Simulation summary

HSE06 predicts that Ni(Al) in alpha-aluminium oxide (charge -1, spin 1, about C3 symmetry, nucleus: Al with 6 O at 1.89 to 1.94 Å, 2.62 Å from the atom with the most spin) (remark: the isotropic part lacks core polarization) has an isotropic component of the aluminum-27 hyperfine interaction of -1.45 MHz and a ²⁷Al dipolar hyperfine coupling b (A∥ = a_iso + 2b) of 0.99 MHz. r2SCAN gives an O interstitial defect near the Al₂O₃–Al₀.₂₅Ga₀.₇₅N(0001) interface (4.8 Å into the Al0.25Ga0.75N from interface 1, the Ga face, (0001), of Al0.25Ga0.75N against Al2O3, bonded to 2 Al + 2 Ga at charge +2, bonded to 3 Al at charge -2, Fermi level at the VBM of Al0.25Ga0.75N, against O2 molecules) (remark: one site in one model; includes a wider rearrangement of the stack; the defect moves or rebonds away from this site; not checked against measurements) an E_form(q = +2) of -0.57 eV, an E_form(q = +1) of 0.35 eV, an E_form(q = 0) of 0.80 eV, an E_form(q = -1) of 3.66 eV and an E_form(q = -2) of 5.77 eV. r2SCAN+rVV10 predicts that a shorted capacitor of wurtzite ZnO (0001) between MoSi2(110) electrodes (8 cation planes thick, tetragonal MoSi2 strained to fit the film, abrupt single-domain model, at the interface that the polarization points away from) (remark: not checked against measurements; the electrode is strained by up to 5.6%) has a number of contacts per unit area between film Zn and electrode Mo atoms of 3.2 per nm², a min. contact length (film Zn to electrode Mo) of 3.11 Å and an average contact length d_avg from zinc in the film to molybdenum in the electrode of 3.17 Å. r2SCAN predicts that a Ga atom (bonded to 5 O; 3.56 Å from the defect) at an O vacancy (charge +2; the missing O was bonded to 1 In, 2 Ga and 1 Zn; nearest metals Zn at 2.2 Å, Ga at 2.3 Å, Ga at 2.3 Å, In at 2.5 Å and Ga at 3.3 Å) in amorphous phase of In-Ga-Zn-O with 2:3:1 cation stoichiometry (remark: not checked against measurements; a learned potential made the glass; includes a lasting rearrangement of the glass; without the cell's charged background, about 0.2 eV higher per unit of positive charge; with the core hole its sign may differ) has an initial-state Ga 1s binding energy relative to the average for gallium in the defect-free film of 0.22 eV and an initial-state ΔBE(Ga 1s) vs. the same atom without the defect of 0.02 eV. ωB97M-V/SMD//B3LYP-D4 predicts that the first transition state (TS1) for OH⁻ attack on In(OH)₂(H₂O)-AsH₂ (a cluster representing InAs) leading to In–As bond rupture in water (4 further explicit waters, etchant at 1 mol/L, hydrolysis; at this point: In-As breaks) has a Wiberg bond order between the central In and the leaving As of 0.12, an IAO charge on the central In atom of 1.53 e and a partial charge on the leaving arsenic from intrinsic atomic orbital analysis of -0.63 e. HSE06 (partly with r2SCAN force constants) + T-matrix and Boltzmann transport predicts that W(In) in indium(III) phosphide (neutral, 1 unpaired electron, 1e20 defects/cm³) (remark: the same calculation in r2SCAN missed its lab check; leaves out scattering by the defect's spin or reorientation; from a small supercell, whose images affect the defect strongly) has a κph at T = 200 K of 49.0 W m⁻¹ K⁻¹, a κph at T = 400 K of 27.1 W m⁻¹ K⁻¹ and a κph at T = 600 K of 18.6 W m⁻¹ K⁻¹. r2SCAN on HSE06 geometries predicts that N on O's site next to Si on Hf's site in HfZrO4 (space group Pc) (polar orthorhombic phase, Hf and Zr in alternate (001) planes, charge 0, spin 1/2, on the O site with 2 Hf and 1 Zr at a mean 2.11 Å, about C1 symmetry, nucleus: O with 1 Si at 1.72 Å, 1 Hf at 2.18 Å and 1 Zr at 2.52 Å, 2.4 Å from the atom with the most spin) (remark: this charge is never the stable one; in a test radical the isotropic part was over 25% off the all-electron value) has a ¹⁷O Fermi contact term of -35.3 MHz and a ¹⁷O anisotropic HFCC A_aniso (A∥ = A_iso + 2A_aniso) of -14.2 MHz. r2SCAN gives Cd(Ga) in Al₃GaP₄ (space group P-43m) (an ordered alloy) (remark: the spin is unsure) an unpaired-electron count n_unp at a net charge of +1 of 2, an unpaired-electron count n_unp at a net charge of 0 of 1, an unpaired-electron count n_unp at a net charge of -1 of 0.0, a Cd local moment for q = +1 (PAW sphere) of 0.08 μ_B and a Cd local moment for q = 0 (PAW sphere) of 0.04 μ_B. rev-vdW-DF2 predicts that the band of the Ru-C stretch of C bonded to O and Ru (one mode per cell) at the reacting site before the step W(CO)5* → W(CO)4* + CO* (earlier: W(CO)6 dissociates at its bond to CO) on bare ruthenium (0001) substrate (1.0 nm² cell) has an average length of the stretching bonds of 1.894 Å. RPBE//rev-vdW-DF2 gives the overall deposition reaction Ni(CH₂CHCH₂)₂(g) + 11 AlH(CH₃)₂(g) → NiAl₃(s) + 2 Al(CH₂CHCH₂)(CH₃)₂(g) + 6 Al(CH₃)₃(g) + 11/2 H₂(g) (remark: this method missed its lab check, putting depositions too far uphill) an E_elec(products) − E_elec(reactants) of -6.62 eV, a ΔrG at 200 °C, pi = 1 bar for every gas of -6.08 eV, a ΔrG at 300 °C, pi = 1 bar for every gas of -6.04 eV and a ΔrG at 400 °C, pi = 1 bar for every gas of -5.99 eV. transition-state theory with Eckart tunneling on PBE0-D3(BJ)//ωB97X-D3(BJ) predicts that the protonolysis reaction NbCl₅ + CH₃C(O)OH → Nb(CH₃C(O)O)Cl₄ + HCl in the gas phase (remark: the same calculation in ωB97M-V missed its lab check on rates; overstated, as the saddle lies below the reactants) has a log10 k at 100 °C (high-pressure limit, k in cm³ molecule⁻¹ s⁻¹) of -14.8, a log10 k at 200 °C (high-pressure limit, k in cm³ molecule⁻¹ s⁻¹) of -14.6, a log10 k at 300 °C (high-pressure limit, k in cm³ molecule⁻¹ s⁻¹) of -14.4 and a log10 k at 400 °C (high-pressure limit, k in cm³ molecule⁻¹ s⁻¹) of -14.3. RPBE on rescaled r2SCAN geometries predicts that an isolated 1.34 nm thick (100) slab of tantalum monocarbide (space group Fm-3m) (6 atomic layers) (remark: this method missed its lab check on elements' work functions) has a work function Φ of 3.48 eV. r2SCAN on HSE06 geometries predicts that Ta(Al) in aluminium nitride (charge +1, spin 1/2, about Cs symmetry, nucleus: Ta with 5 N at 1.96 to 2.78 Å, part of the defect and with the most spin) (remark: transition-metal guests' couplings missed their lab check; the orbital term is left out, and may be large; the isotropic part lacks core polarization; in a test radical the isotropic part was over 25% off the all-electron value) has a tantalum-181 axial hyperfine constant (A∥ − a)/2 of -51.5 MHz. harmonic transition-state theory on rev-vdW-DF2 gives the reaction CN* → C* + N* on Sc/Si-terminated ScSi(010) (axes c < a < b) (remark: this method missed its lab check on barriers; a lower minimum than the products' lies just after the saddle) a log10 kb (s⁻¹ per site, unit coverages) at 300 °C of 4.1. r2SCAN with HSE06 band edges gives Nb on Ge's site in rutile GeO2 (space group P42/mnm) (in the growth that favours it most, with chemical potentials relative to the elements of -3.3 eV for Nb and 0 eV for Ge) (remark: not checked against measurements) a formation energy in the +1 charge state with the Fermi level at the valence band maximum of -1.77 eV and a formation energy ΔEf with the Fermi level at the center of the bandgap of 0.11 eV. RPBE on rescaled rev-vdW-DF2 geometries gives inward hopping of B at the Al termination of RuAl(100) (1.4 B atoms/nm², from its most stable site on the surface to that up to 2.15 Å deep) (remark: not checked against measurements; not the effective barrier, as the route passes a lower minimum that would trap the atom) a saddle-point energy relative to the initial site, ZPE not included of 0.65 eV. r2SCAN predicts that a Ga atom (bonded to 4 O at 1.83 to 1.89 Å) in amorphous indium gallium oxide with an atomic In:Ga ratio of 1:5 (defect-free, quenched sample 6) (remark: such values missed their lab check; a learned potential made the glass) has a gallium-71 quadrupolar coupling C_Q of -16.1 MHz and an asymmetry parameter of the nuclear quadrupole interaction of 0.44. r2SCAN gives an O atom (bonded to 2 In and 1 Ga; 3.68 Å from the defect) at interstitial H (charge +1; as a hydroxyl; nearest metals In at 2.4 Å, In at 2.4 Å, In at 3.0 Å, Ga at 3.1 Å and Ga at 3.1 Å) in amorphous indium gallium oxide with an atomic In:Ga ratio of 2:1 (remark: such values missed their lab check; a learned potential made the glass) a ¹⁷O quadrupolar coupling constant C_Q of 3.27 MHz and an asymmetry parameter of the nuclear quadrupole interaction of 0.57. B3LYP-D4/C-PCM predicts that the third intermediate of the wet etch of SiGe by aqueous HF₂⁻, for cleavage of the Si-Ge bond of the cluster SiH₂(GeH₃)-GeH₃ (6 further explicit waters, etchant at 1 mol/L, associative path; at this point: with the bond broken and a new group on the center) has a Si-Ge bond distance (bond to the leaving group) of 6.711 Å. HSE06 on r2SCAN geometries predicts that a Zn atom (bonded to 4 O; 3.48 Å from the defect) at an O vacancy with one H 3.7 Å away (charge -1; as H on metal; the missing O was bonded to 2 Ga and 1 Zn; the metals nearest to the vacant site are Zn at 1.4 Å, In at 1.9 Å, Zn at 2.3 Å, Ga at 3.0 Å and Zn at 3.3 Å) in amorphous phase of In-Ga-Zn-O with 1:1:2 cation stoichiometry (remark: such values missed their lab check; a learned potential made the glass; metals trap two of the electrons, and in HSE06 such forms are almost never as stable as charge +1) has a ⁶⁷Zn quadrupole coupling C_Q (eQV_zz/h) of -16.2 MHz. r2SCAN ΔSCF on r2SCAN+rVV10 geometries gives a surface N atom (bonded to 2 H and 2 Si; donating an H bond to Br; 0.1 Å below the adsorbate-free surface's top heavy atom) beside reacted HBr (split into Br (with no bond to the surface) and H (on N)) on β-Si3N4(0001) with 6.0 Si-H and 6.0 NH per nm² (coverage 0.67 per nm²) (remark: its lab check passed, but had no case like this; other products may be lower) a N 1s binding energy (referenced to the vacuum level of the adsorbate-free surface, calibrated to one measured line) of 404.10 eV, a N 1s BE shift from the substrate signal of 2.61 eV, an initial-state contribution to the N 1s core-level shift relative to the substrate peak of 2.29 eV and a final-state component of the N 1s CLS (referenced to the substrate line) of 0.32 eV. HSE06 on r2SCAN geometries predicts that a primary Ga recoil in gallium(III) phosphide (space group F-43m) (bonded to 4 P, 144-atom cell at 0 K, kicked along [-1 -0.72 0.65], 11° from pointing at a bonded neighbour, on a line that passes 0.5 Å from the P atom 2.3 Å ahead, one trajectory after a recoil of 17.2 eV) (remark: not checked against measurements) has a total formation energy of the relaxed residual defects of 3.08 eV. DD-PBE0 on HSE06 geometries gives the N(C)–Mg(C) complex in carbon (space group Fd-3m) (charge 0, spin 1/2, about Cs symmetry, nucleus: Mg with 1 N at 1.80 Å and 11 C at 1.84 to 2.57 Å, part of the defect, 1.87 Å from the atom with the most spin) a ²⁵Mg NQCC of 22.2 MHz and a ∫(ρ↑ − ρ↓) dV over the atom's Voronoi cell of 0.063 electrons. r2SCAN gives Hf on Si's site near the interface of pseudomorphic Si0.75Ge0.25 on Si(001) (2.0 Å into the Si from interface 1, at a site bonded to 4 Si) (remark: one site in one model; one charge is only metastable; includes a wider rearrangement of the stack) a (+2/0) charge transition level above the VBM of Si₀.₇₅Ge₀.₂₅ of -0.39 eV.